Computed values

Calculations on neutral Cu_P in SrCuP (space group P63/mmc) (supercell size: 24 atoms) with DFT-r2SCAN (remark: doubtful) yield a N(E) within ~0.4 eV of E_F of 0.210 states/eV per atom. Calculations on a neutral Ta vacancy in α-Ta2C (space group P-3m1) (under -1.5% of biaxial strain in the (0001) plane, 27-atom cell) with DFT-PBEsol yield a N(E) within ~0.4 eV of E_F of 0.388 states/eV per atom. With DFT (LDA), we obtain for Ta_Zr in HfZrN2 (space group P4/mmm) (-0.8% (001) epitaxial strain, dopant fraction 1/8) (remark: doubtful) a N(E) within ~0.4 eV of E_F of 0.297 states/eV per atom. Calculations on Br substituting for Se (next to 3 W) in TaWS2Se2 (space group P3m1) (1 in 8) with rVV10 (remark: doubtful: the cell isn't fully relaxed) yield a N(E) within ~0.4 eV of E_F of 0.454 states/eV per atom. Calculations on In2CTe (space group R3m) with DFT-PBE yield a N(E) within ~0.4 eV of E_F of 0.037 states/eV per atom. Calculations on TiFeO3 (space group R32) with DFT-PBE yield a N(E) within ~0.4 eV of E_F of 0.430 states/eV per atom, a DOS spin polarization near E_F of -97.39 % and a highest spin magnetic moment among all atomic sites of 3.623 μB. Measurements on TiFeO3 (ilmenite, R-3) find an ordered moment of 4 μB (for Fe). With WC, we obtain for S_C (next to 5 Ta and 1 Ti) in Ta3TiC4 (space group C2/m) (with 6.25% sulfur) a N(E) within ~0.4 eV of E_F of 0.312 states/eV per atom. Calculations on In_Si (site 1 of 4) in W3MoSi8 (space group P2/m) (with 12.5% indium) with DFT-PBEsol yield a N(E) within ~0.4 eV of E_F of 0.244 states/eV per atom.